At the GGA-PBEsol level, KBSi2O6 in P212121 (+1.5% uniaxial strain along [001]) shows an electron effective mass of 0.52 m0. According to PET-OMAD-S (machine-learned potential), rock-salt TiN in Fm-3m (-1% uniaxial strain along [110]) has a lowest zone-centre optic mode frequency (negative when imaginary) of 531.8 1/cm. According to revPBE, monoclinic PdNi$_{3}$Ge$_{2}$Si$_{2}$ in No. 6 has a density of states N(E) averaged over approximately E$_{F}$ ± 0.2 eV of 0.329 states/eV per atom. At the GFN1-xTB (tight binding) level, trigonal PbSi$_{3}$C$_{4}$ in No. 156 (+0.75% axial strain in the [11-20] direction) shows a strain energy per atom of 0.645 meV atom⁻¹ and a uniaxial stress σ (positive in tension) of 2.189 GPa. According to rev-vdW-DF2, Pt2NiCuAl12 in P3m1 (at 20 GPa) has a density of states N(E) averaged over approximately E$_{F}$ ± 0.4 eV of 0.278 states/eV per atom. According to GGA-PBEsol, orthorhombic Co$_{3}$Pd in No. 44 (-3% uniaxial deformation along [100], cell otherwise fixed) has a density of states N(E) averaged over approximately E$_{F}$ ± 0.2 eV of 0.877 states/eV per atom, an average band velocity magnitude at E$_{F}$ of 3.417 10⁵ m/s, a spin polarisation near the Fermi level of -69.01 %, a largest local magnetic moment (spin contribution) of 1.716 Bohr magnetons and a uniaxial stress σ (positive in tension) of -13.72 GPa. According to r2SCAN+D4, tetragonal silica in No. 141 has an E$_{f}$ of -2.90 eV/atom. When SiO2 (low quartz (α-quartz), P3121) is measured, the formation enthalpy is -910.9 kJ/mol (298 K). At the PET-OMAD-S (machine-learned potential) level, trigonal SbGa$_{4}$AlN$_{6}$ in No. 156 shows an E$_{f}$ of -0.48 eV/atom. At the PET-OMat-S (machine-learned potential) level, tetragonal MnFeCo$_{3}$Ni$_{3}$ in No. 99 (-1% axial strain in the [110] direction) shows a strain energy per atom of 0.799 meV atom⁻¹ and a uniaxial stress σ (positive in tension) of -2.372 GPa. According to GGA-PBE, ScAl2P3 in P-6m2 has an atomic volume of 17.2 Å³/atom. According to GGA-PBEsol, trigonal HfGe$_{2}$SiO$_{8}$ in No. 156 has an atomic volume of 22.0 Å³/atom. According to RPBE, orthorhombic nickel germanide ([010], [001] shear strain component = +4.5%) has a density of states N(E) averaged over approximately E$_{F}$ ± 0.2 eV of 0.305 states/eV per atom. At the GGA-PBEsol level, trigonal HfMoN$_{2}$ in No. 164 ((0001) in-plane biaxial strain of +1%) (remark: doubtful) shows a density of states N(E) averaged over approximately E$_{F}$ ± 0.2 eV of 0.279 states/eV per atom. According to GGA-PBEsol, rhombohedral ordered Mg$_{0.5}$Zn$_{0.5}$O in No. 160 (remark: without LO-TO splitting) has a top zone-centre optical mode of 612 1/cm. At the r²SCAN level, monoclinic LuInSi$_{2}$O$_{7}$ in No. 5 shows a harmonic mean of the directional hole effective masses of 2.886 m0. At the RPBE level, wolframite-type scandium tantalate (remark: doubtful: it includes the strain energy of another functional's geometry) shows a total-energy difference E − E_P-4m2 of -184.4 meV atom⁻¹. At the PBE+D3(BJ) level, AuTlS2 in P3m1 shows a density of states N(E) averaged over approximately E$_{F}$ ± 0.2 eV of 0.356 states/eV per atom and an average band velocity magnitude at E$_{F}$ of 3.028 10⁵ m/s. According to GGA-PBE, orthorhombic ordered W$_{0.5}$Mo$_{0.5}$Ge$_{0.5}$Si$_{1.5}$ in No. 38 (-0.75% axial strain in the [001] direction) has a lattice constant a of 4.609 angstrom, a b lattice parameter of 4.606 angstrom, a unit-cell parameter c of 7.909 angstrom, a ρ of 8.638 g cm⁻³, a mean nearest-neighbor separation of 2.612 angstrom and a smallest first-neighbour distance of tungsten of 2.622 angstrom. According to GGA-PBEsol, In2Ga3AlN6 in P3m1 has an E$_{f}$ of -0.46 eV/atom. At the GGA-PBEsol level, tetragonal ordered Ge$_{2.5}$Sn$_{0.5}$N$_{4}$ in No. 82 shows an electron effective mass of 0.18 m0. At the GGA-PBE level, CaZrGa2Si2 in Imm2 shows an atomic volume of 19.1 Å³/atom. At the PBE+D3(BJ) level, hexagonal TaMoSe$_{4}$ in No. 187 shows a lattice constant a of 3.354 angstrom, a unit-cell parameter c of 12.65 angstrom, a ρ of 7.986 g cm⁻³ and a mean nearest-neighbor separation of 2.562 angstrom. At the r²SCAN level, monoclinic Li$_{3}$Cr$_{3}$TiO$_{8}$ in No. 12 shows a largest local magnetic moment (spin contribution) of 2.850 Bohr magnetons. According to MACE-MPA-0 (machine-learned potential), tetragonal NbPtAl$_{2}$ in No. 119 has a bulk modulus B of 188 GPa.